[r²SCAN+rVV10] (-201)-oriented freestanding β-Ga2O3 (C2/m) film 6 cation layers thick, indexed on a 12.2 × 3.0 × 5.8 Å cell, 2×1 cell, with 2 × (O replaced by NH) on each face per 45 Å² cell (remark: the same calculation in HSE06 missed its lab check; sensitive to the arrangement of H; the k-mesh can miss a band edge): ionisation energy (from the bulk band edge, mean of both faces) = 6.99 eV
[RPBE ΔSCF on r²SCAN+rVV10 geometries] uncovered (0001) face of ruthenium, C atom (bonded to 3 H and F) of intact adsorbed CH3F, coverage 0.99 per nm² (remark: not checked against measurements): core-level C 1s binding-energy shift (relative to C bonded to 3 H and F in gaseous CH3F, after adding the adsorbate-free surface's work function) = -2.00 eV
[r²SCAN] InGaZnO4 in a low-density amorphous state at 4.75 g/cm³, In atom (bonded to 4 O; to 5 O without the defect; 2.43 Å from the defect) at an O vacancy (charge +2; the missing O was bonded to 1 In and 1 Ga; nearest metals In at 2.4 Å, Ga at 2.5 Å, In at 3.0 Å, Ga at 3.3 Å and Zn at 3.3 Å) (remark: such values missed their lab check, which had only other elements; a learned potential made the glass; includes a lasting rearrangement of the glass): quadrupole coupling C_Q of ¹¹⁵In = 623 MHz, field-gradient asymmetry η = 0.23
[r²SCAN] ZrN (Fm-3m), free-standing 1.15 nm thick (100) film, 5 atomic layers, 300 K, current along [011], by projection on atomic spheres: share of the ballistic conductance (layer 1 from the top, Zr/N) = 19.4 %, share of the ballistic conductance (layer 2 from the top, Zr/N) = 21.5 %, share of the ballistic conductance (layer 3 from the top, Zr/N) = 18.2 %
[r²SCAN+rVV10] a-Al2O3 (7.2 OH/nm²), reaction OH* + imidazole → N2C3H3* + H2O, 1.11 nm² cell (remark: one patch of a glass that a learned potential made; other bonds change too; the slab has a lower form): H-O distance at the transition state (a bond that the reaction forms) = 1.12 Å, Al-N distance at the transition state (a bond that the reaction forms) = 2.19 Å, N-H distance at the transition state (a bond that the reaction breaks) = 1.45 Å, Al-O distance at the transition state (a bond that the reaction breaks) = 1.95 Å, lower bound on the transition state's imaginary frequency = 220 cm-1, zero-point correction to the transition-state energy (relative to the separated reactants) = -0.01 eV
[optB88-vdW on rev-vdW-DF2 geometries] adsorbate-free monoclinic HfO2(001) surface, ordered monolayer of the sulfonic acid C12H26O3S (R-SO3H → RSO3* + H*, R = dodecyl, H* on a surface anion) (remark: not checked against measurements; a small difference, which magnifies errors; at one density or more, includes a rearrangement of the surface): reaction energy per added molecule (on going from 2.53 to 3.79 per nm², negative if favourable) = -4.3 eV
[ωB97M-V/C-PCM//B3LYP-D4] aqueous oxidation of the Si-Si bond of SiH-Si under the dimer of a nine-atom cage cut from Si(100) and capped with H (a cluster model of silicon) by peracetic acid, 3 further explicit waters, etchant at 1 mol/L, one-step oxidation (remark: this method missed its lab check; the change with temperature is unreliable): log10 of the Eyring rate per bond in s⁻¹ (80 °C, 1 mol/L of etchant) = -7.7
[r²SCAN-D4//ωB97X-D3(BJ)] dissociative attachment process e + CHF2CHF2 → CHF2 + CHF2⁻ in the gas phase, parent molecule: 1,1,2,2-tetrafluoroethane (remark: not checked against measurements): thermochemical threshold energy at 0 K = 3.16 eV
[HSE06 on r²SCAN geometries] amorphous In-Zn oxide (In:Zn = 1:1), Zn atom (bonded to 5 O; 3.98 Å from the defect) at interstitial H (charge -1; as H on metal; nearest metals Zn at 1.8 Å, In at 1.9 Å, Zn at 2.0 Å, Zn at 3.0 Å and In at 3.1 Å) (remark: such values missed their lab check; a learned potential made the glass; it may ionize in a larger cell; usually not the lowest form at this charge; the sign means little, as η is near 1): quadrupole coupling C_Q of ⁶⁷Zn = -16.0 MHz
[CCSD(T)//PBE0-D3(BJ)] gas-phase reaction Be(NEtMe)2 → Be(NHMe)(NEtMe) + C2H4 (remark: not checked against measurements): activation enthalpy at 298 K (one step) = 294.0 kJ/mol
[r²SCAN ΔSCF on r²SCAN+rVV10 geometries] amorphous SiO2 with 4.1 OH per nm², Hf atom (in a molecule with no bond to the surface; bonded to 3 N and 5 C) of intact adsorbed HfCp(NMe2)3, coverage 0.69 per nm² (remark: its lab check passed, but had no case like this; one small patch, and a learned potential made the glass; the surface is metastable, as it has a lower form; its calibration, in a metal, may not carry over; at best metastable, as a reacted form is lower; less sure for a transition metal in a compound): core-level Hf 4f7/2 binding energy (from the vacuum level of the adsorbate-free surface, calibrated to one measured line) = 21.34 eV
[a collision-limit estimate on ωB97M-V//PBE0-D3(BJ)] the gas-phase reaction Ti(SiMe3)(NMe2)3 → Ti(NMe2)3 + SiMe3 (remark: not checked against measurements): log10 of an upper bound on the high-pressure rate constant in s⁻¹ (200 °C) = -5.0, log10 of an upper bound on the high-pressure rate constant in s⁻¹ (300 °C) = -0.7, log10 of an upper bound on the high-pressure rate constant in s⁻¹ (400 °C) = 2.3
[r²SCAN] diamond cubic silicon, substitutional rhodium atom, charge +1: distance from Rh to Si (the 4 nearest Si) = 2.33 Å, stretching force constant between Rh and Si (the 4 nearest Si) = 8.2 eV/Å²
[r²SCAN] hexagonal wurtzite AlN having Be on 18.8% of its cation sites and compensating vacancies on 6.25% of its N sites, stress-free, one quasi-random Al39Be9N45 cell: static permittivity perpendicular to c (at fixed strain) = 7.73, static permittivity along c (at fixed strain) = 9.10
[rev-vdW-DF2] elementary step *AlH(N(CH3)2) → *AlH + *N(CH3)2 on the (110) surface of molybdenum (remark: this method missed its lab check; a bond is so stretched that an adsorbate may be little more than its pieces; the barrier may be far too high, as the path may not begin at the reactant's lowest pose): activation barrier from the adsorbed reactant = 0.58 eV
[ωB97M-V/SMD//B3LYP-D4] wet-etch reaction in which aqueous F⁻ breaks the Ge-H bond of a GeH(SiH3)2-H cluster modeling SiGe, 3 further explicit waters, etchant at 1 mol/L, direct path with no adduct (remark: this method missed its lab check; the change with temperature is unreliable; ωB97M-V's barriers for Ge and SiGe are far above those from measured etch rates): Gibbs energy barrier at 80 °C (largest rise from the reactants or any minimum reached first) = 192.1 kJ/mol, log10 of the Eyring rate per bond in s⁻¹ (80 °C, 1 mol/L of etchant) = -15.5
[CCSD(T)//ωB97X-D3(BJ)] the gas-phase dissociation AsCl2(NCO) → AsCl2 + NCO (remark: not checked against measurements): bond dissociation energy at 0 K = 3.29 eV
[r²SCAN] Au (gold) (Fm-3m), suspended 0.47 nm diameter [100]-oriented nanowire, 4 atoms per repeat: mean change in bond length on relaxing from the ideal cut = -4.2 %, largest distance between nuclei across the wire = 2.7 Å
[PBE0-D3(BJ)] gaseous GeCl3(dmp), dmp: 3-dimethylaminopropyl: shortest Ge-Cl distance (centre to ligand) = 2.140 Å, longest Ge-Cl distance (centre to ligand) = 2.175 Å, Ge-C distance (centre to ligand) = 1.944 Å, Ge-N distance (centre to ligand) = 2.891 Å, intrinsic atomic orbital charge on the central Ge = 1.01 e, Bader charge on the central Ge = 1.84 e
[ωB97M-V//r²SCAN+rVV10] ZrCl4 adsorbed on 4H-SiC(0001), with one OH on each top Si atom, coverage 1.02 per nm², intact (remark: not checked against measurements; an idealized termination): adsorption energy (negative if bound) = -0.49 eV
[ωB97X-D3(BJ)] gaseous AlH(SH)⁺, singlet, cation of: hydrido(sulfanyl)aluminium: harmonic wavenumber (mode 1 of 6 in ascending order) = 376 cm-1, harmonic wavenumber (mode 2 of 6 in ascending order) = 407 cm-1, harmonic wavenumber (mode 3 of 6 in ascending order) = 578 cm-1, harmonic wavenumber (mode 4 of 6 in ascending order) = 685 cm-1, harmonic wavenumber (mode 5 of 6 in ascending order) = 2100 cm-1, harmonic wavenumber (mode 6 of 6 in ascending order) = 2681 cm-1
[RPBE//rev-vdW-DF2] COOH* → CO2* + H* step on the Al-terminated γ-TiAl(110) slab: activation barrier from the adsorbed reactant = 0.82 eV
[ωB97X-D3(BJ)] gaseous ZrF, name: zirconium monofluoride (remark: a ground state's spin is unsure): zero-point energy = 0.043 eV, harmonic wavenumber = 696 cm-1
[one-shot HSE06 on r²SCAN+rVV10 orbitals and geometries] (100)-cut slab of alpha-PbO2-type SnO2 (Pbcn) with 10 cationic layers and vacuum on both sides, indexed on a 4.7 × 5.7 × 5.2 Å cell, bare (remark: not checked against measurements): surface energy (mean of both faces) = 1.8 J/m2, energy relative to the bulk rutile (P42/mnm) phase = 395.9 meV per cation, energy of the crystal that it was cut from relative to the bulk rutile (P42/mnm) phase = 59.5 meV per cation
[scalar-relativistic PBE0] isolated neutral Cu–Ge diatomic system, lowest electronic state found, relative to the separate atoms (remark: not checked against measurements): interaction energy (1.2 Å apart) = 35.23 eV, interaction energy (1.3 Å apart) = 21.36 eV, interaction energy (1.4 Å apart) = 12.76 eV, interaction energy (1.5 Å apart) = 7.319 eV, interaction energy (1.6 Å apart) = 3.672 eV, interaction energy (1.8 Å apart) = -0.154 eV
[r²SCAN] alpha-gallium nitride, nickel at an interstitial site, net spin 1 μB at charge +1 and 0 μB at charge 0 (remark: such values missed their lab check): relaxation energy (charge +1, from the geometry of charge 0) = 0.69 eV, Huang Rhys factor (charge +1, from the geometry of charge 0) = 24, effective phonon energy (charge +1, along the +1/0 configuration coordinate) = 24 meV, relaxation energy (charge 0, from the geometry of charge +1) = 0.66 eV, Huang Rhys factor (charge 0, from the geometry of charge +1) = 20, effective phonon energy (charge 0, along the +1/0 configuration coordinate) = 28 meV
[r²SCAN+rVV10 with PBEsol's Born charges and ε∞] rutile TiO2 with 2 Al for Ti and 1 O vacancy in 16 formula units, lowest arrangement found, (110) film strained 50% of the way to the lattice of SnO2, space group Cm, the ideal rutile cell's axes a ≤ b, single domain at 0 K and fixed strain (remark: this method missed its lab check; the rutile cell can't hold a distortion that may lower it; for one orientation of the dopants; the cell is polar, so this may be a frozen ferroelectric's response; undoped rutile TiO2 comes out much too soft): permittivity between fields of ±1 MV/cm (normal to the film) = 44.0, polarization induced by 1 MV/cm (normal to the film, in the stiffer sense) = 3.76 μC/cm², energy density stored at 1 MV/cm (normal to the film, in the stiffer sense) = 1.87 J/cm³
[r²SCAN+rVV10 on rev-vdW-DF2 geometries] clean Cu2O(111) surface, ordered monolayer of the thiol C8H18S (R-SH → RS* + H*, R = octyl, H* on a surface anion) (remark: not checked against measurements; a non-stoichiometric surface may be more stable; a small difference, which magnifies errors; at one density or more, the molecules pull a cation off the surface, and may etch it; at one density or more, includes a rearrangement of the surface): reaction energy per added molecule (on going from 3.23 to 4.84 per nm², negative if favourable) = -2.3 eV
[optB88-vdW//rev-vdW-DF2] hydrogenation of the surface acac ligand to Hacac* by NH3*, leaving NH2*, on Cu(111), Hacac: acetylacetone (enol), acac: acetylacetonate (remark: the same calculation in rev-vdW-DF2 missed its lab check; a lower minimum lies just before the saddle): activation barrier from the separately adsorbed reactants = 0.82 eV
[LAK on r²SCAN geometries] a-In–Ga–Zn–O with cation ratio In:Ga:Zn = 3:2:1, Ga atom (bonded to 4 O; 3.10 Å from the defect) at an O vacancy holding one H (charge -1; as H on metal; the missing O was bonded to 2 In, 1 Ga and 1 Zn; nearest metals Ga at 2.1 Å, In at 2.1 Å, Zn at 2.4 Å, In at 2.5 Å and In at 3.6 Å) (remark: such values missed their lab check; a learned potential made the glass; metals trap two of the electrons, and in HSE06 such forms are almost never as stable as charge +1; includes a lasting rearrangement of the glass): quadrupole coupling C_Q of ⁷¹Ga = -10.4 MHz
[transition-state theory on r²SCAN+rVV10] OSG (SiCOH) with a Si-CH2-Si to Si-O-Si ratio of 1:3 (Si32C16O48H32 cell), reaction Si-O + H2O → Si-OH + H-O of one molecule with one Si-O bond, at one 1.63 Å bond picked as typical, with the attacked Si bonded to 4 O, and the leaving O to 2 Si at an angle of 144° to the bond (remark: not checked against measurements; the glass is a bond-switching model; rough, as the saddle's unstable mode wasn't resolved; no tunnelling or back reaction): log10 of the prefactor in s⁻¹ (including the zero-point term, 25 °C) = 10.8, log10 of the rate constant in s⁻¹ (once the molecule is beside the bond, 400 °C) = -3.6, log10 of the rate per bond in s⁻¹ (in equilibrium with the gas at 1 bar, 400 °C) = -6.8, log10 of the prefactor in s⁻¹ (including the zero-point term, 400 °C) = 10.5, log10 of the rate constant in s⁻¹ (once the molecule is beside the bond, 900 °C) = 2.3, log10 of the rate per bond in s⁻¹ (in equilibrium with the gas at 1 bar, 900 °C) = -1.9
[CCSD(T)//ωB97X-D3(BJ)] F-loss channel forming Co(OH)⁻ in DEA to gaseous CoF(OH) (remark: not checked against measurements): thermochemical threshold energy at 0 K = 4.22 eV